Simulation summary

## slab model of the orthorhombic Pca21 Hf0.5Zr0.5O2 (011) surface (free-standing, 4 cation layers), adsorbate-free, polar along c, Hf and Zr ordered in alternate layers
r2SCAN+rVV10 results
remark: not checked against measurements; includes the effect of the field from its faces' net charge; it may have no barrier to the lower form; only metastable
surface excess stress per side of the slab, parallel to the 5.25 Å cell axis (negative if compressive): -1.45 N/m
excess in-plane normal force per unit width per face perpendicular to the 5.25 Å cell edge (positive in tension): 4.30 N/m
magnitude of the excess shear stress per face along the 5.25 Å cell edge: 1.40 N/m